DFT results

## the reaction SiHOC(CH3)(CHC(CH3)(O))* → acac* + SiH* on Rh(111), acac: acetylacetonate
RPBE//rev-vdW-DF2 results
remark: the saddle has no imaginary mode on a rigid slab
activation energy from the adsorbed reactant: 0.70 eV

## dissociation of adsorbed SiH2F2 into SiH2F* and F* on Si-terminated t-MoSi2(112) (tetragonal)
rev-vdW-DF2 results
remark: this method missed its lab check
activation energy from the adsorbed reactant: 0.75 eV
transition-state energy referenced to the vapour-phase reactant: 0.50 eV

## the reaction SiF* → F* + Si* on Si-terminated tetragonal WSi2(112)
rev-vdW-DF2 results
remark: this method missed its lab check; the surface itself rearranges
activation energy from the adsorbed reactant: 0.69 eV

## reaction Me-amd* → CH3NC(CH3)NCH2* + H* on Ni(111), Me-amd: N,N'-dimethylacetamidinate
RPBE//rev-vdW-DF2 results
activation energy from the adsorbed reactant: 0.69 eV

## CF2O(ads) → CF2(ads) + O(ads) on the Ru(0001) surface
RPBE//rev-vdW-DF2 results
activation energy from the adsorbed reactant: 0.73 eV
transition-state energy referenced to the vapour-phase reactant: 0.73 eV

## reaction Ir(MeCp)(cod)* → Ir(cyclo[CCH2CH2CHCHCH2CH2CH])(MeCp)* + H* on Ir(111) precovered with 0.6 (MeCp) per nm², 1.61 nm² cell, cod: 1,5-cyclooctadiene
r2SCAN+rVV10//rev-vdW-DF2 results
remark: the same calculation in rev-vdW-DF2 missed its lab check on clean surfaces' barriers
activation energy from the adsorbed reactant: 0.33 eV

## reaction Ru(tmm)(CO)3* → Ru(CH2C(CH)CH2)(CO)3* + H* on Ru/Si-terminated CsCl-type RuSi(110) precovered with 2.4 tmm per nm², 1.7 nm² cell, tmm: trimethylenemethane
r2SCAN+rVV10//rev-vdW-DF2 results
remark: the same calculation in rev-vdW-DF2 missed its lab check on clean surfaces' barriers
activation energy from the adsorbed reactant: 1.19 eV
transition-state energy referenced to the vapour-phase reactant: 0.55 eV
change in transition-state energy from the clean surface, with both energies relative to the gas: 0.20 eV

## CH3C(C)N(ads) → CH3CC(ads) + N(ads) on the Mo(321) surface
RPBE//rev-vdW-DF2 results
activation energy from the adsorbed reactant: 1.11 eV

## CH3C* → CH3* + C* on Al/Co-terminated CoAl(110)
RPBE//rev-vdW-DF2 results
activation energy from the adsorbed reactant: 1.86 eV

## reaction Ta(N(CH3)2)5(NH3)* → Ta(N(CH3)2)5* + NH3* on N-terminated ε-TaN(10-11)
RPBE//rev-vdW-DF2 results
remark: the top lies below the separated reactants or products
activation energy from the adsorbed reactant: -0.04 eV

## dissociation of adsorbed CH4 into adsorbed CH3 and H on the Co/Si-terminated CoSi2(110) surface
r2SCAN+rVV10//rev-vdW-DF2 results
remark: the same calculation in rev-vdW-DF2 missed its lab check
activation energy from the adsorbed reactant: 0.97 eV
transition-state energy referenced to the vapour-phase reactant: 0.78 eV

## scission of surface-bound W(CH3)Br into surface-bound WBr and CH3 on W(110)
rev-vdW-DF2 results
remark: this method missed its lab check
activation energy from the adsorbed reactant: 0.89 eV

## reaction AlCpI2* → AlI2* + (Cp)* on Al/Ir-terminated IrAl(110)
optB88-vdW//rev-vdW-DF2 results
remark: the same calculation in rev-vdW-DF2 missed its lab check; further bonds break past the saddle
activation energy from the adsorbed reactant: 0.67 eV
transition-state energy referenced to the vapour-phase reactant: -2.75 eV

## decomposition of adsorbed Al(N(CH3)2)(Me-amd) to adsorbed Al(Me-amd) and adsorbed N(CH3)2 on the Al/Rh-terminated (110) surface of RhAl, Me-amd: N,N'-dimethylacetamidinate
optB88-vdW//rev-vdW-DF2 results
remark: the same calculation in rev-vdW-DF2 missed its lab check
activation energy from the adsorbed reactant: 0.93 eV

## dissociation of adsorbed SiClF2 into adsorbed SiF2 and Cl on the Co/Si-terminated CoSi(100) surface
optB88-vdW//rev-vdW-DF2 results
remark: the same calculation in rev-vdW-DF2 missed its lab check; the top lies below the separated reactants or products
activation energy from the adsorbed reactant: 0.15 eV

## cleavage of one Al–Cl bond in adsorbed Al(CH3CH(CH2)CH3)Cl2 to give adsorbed Al(CH3CH(CH2)CH3)Cl and Cl on Al-terminated RuAl(100)
r2SCAN+rVV10//rev-vdW-DF2 results
remark: the same calculation in rev-vdW-DF2 missed its lab check; the top lies below the separated reactants or products
activation energy from the adsorbed reactant: 0.62 eV
transition-state energy referenced to the vapour-phase reactant: -1.83 eV

## reaction dmap* → CH3N(CH3)CHCH(CH3)O* + H* on Si-terminated NiSi2(111), dmap: 1-dimethylamino-2-propoxide
optB88-vdW//rev-vdW-DF2 results
remark: the same calculation in rev-vdW-DF2 missed its lab check; the barrier may be too low, as DFT didn't follow the whole path
activation energy from the adsorbed reactant: 1.38 eV

## cyclo[CH(SiCl2)CHCHCHCH]* -> (Cp)* + SiCl2* on Ni/Si-terminated NiSi(111)
r2SCAN+rVV10//rev-vdW-DF2 results
remark: the same calculation in rev-vdW-DF2 missed its lab check; the barrier may be too low, as DFT didn't follow the whole path
activation energy from the adsorbed reactant: 0.64 eV

## CH3CCH(ads) → CH2CCH(ads) + H(ads) on the Cu(111) surface
r2SCAN+rVV10//rev-vdW-DF2 results
remark: the same calculation in rev-vdW-DF2 missed its lab check
activation energy from the adsorbed reactant: 1.35 eV
transition-state energy referenced to the vapour-phase reactant: -0.43 eV

## reaction Cu(acac)2* → Cu(CH3C(O)CHC(CH2)O)(acac)* + H* on Al-terminated θ-CuAl2(001) precovered with 21.9 Cu per nm², 1.83 nm² cell, acac: acetylacetonate
RPBE//rev-vdW-DF2 results
remark: the surface itself rearranges; the layer rearranges into a lower form than its reference; an adsorbed state may be short-lived; it may split as it lands; counts from the reactant's rearranged layer; the top may be too high, as its layer is in a higher form than the reactant's; the layer is metastable
activation energy from the adsorbed reactant: 1.47 eV

## the reaction cyclo[CCCHCHCH]* → CCHCHCHC* on Al/Sc-terminated Al3Sc(111)
rev-vdW-DF2 results
remark: this method missed its lab check
activation energy from the adsorbed reactant: 1.21 eV

## the reaction Ti(NH)I3* → Ti(HI)NI2* on N/Ti-terminated TiN(100)
rev-vdW-DF2 results
remark: this method missed its lab check
activation energy from the adsorbed reactant: 2.52 eV

## I atom transfer from adsorbed TiI3 to the Si-terminated C54-TiSi2(111) surface, leaving TiI2*
RPBE//rev-vdW-DF2 results
activation energy from the adsorbed reactant: 0.18 eV

## Al(C2H5)* → Al* + C2H5* on the Al/Ni-terminated NiAl(110) surface
r2SCAN+rVV10//rev-vdW-DF2 results
remark: the same calculation in rev-vdW-DF2 missed its lab check
activation energy from the adsorbed reactant: 1.60 eV

## SiFI2* -> SiI2* + F* on IrSi(011) with Si termination, in the b < a < c setting
RPBE//rev-vdW-DF2 results
activation energy from the adsorbed reactant: 0.54 eV

## reaction Ti(CH3)(Cp)* → Ti(Cp)* + CH3* on Al-terminated Al3Ti(110)
r2SCAN+rVV10//rev-vdW-DF2 results
remark: the same calculation in rev-vdW-DF2 missed its lab check
activation energy from the adsorbed reactant: 0.32 eV

## reaction Pt(MeCp)(CH3)2* → Pt(MeCp)(CH3)* + CH3* on Pt(111)
RPBE//rev-vdW-DF2 results
activation energy from the adsorbed reactant: 0.90 eV

## breakup of surface-bound H2 into 2 adsorbed H on Mo3Si(110) terminated by Si
rev-vdW-DF2 results
remark: this method missed its lab check
activation energy from the adsorbed reactant: 0.24 eV
transition-state energy referenced to the vapour-phase reactant: -0.14 eV

## RhCl(PF3)2(ads) → Rh(PF3)2(ads) + Cl(ads) on Si-terminated RhSi(011) (MnP type, axes b < a < c)
RPBE//rev-vdW-DF2 results
remark: the barrier may be too low, as DFT didn't follow the whole path; it probably has a faster way to split
activation energy from the adsorbed reactant: 0.62 eV
transition-state energy referenced to the vapour-phase reactant: -1.86 eV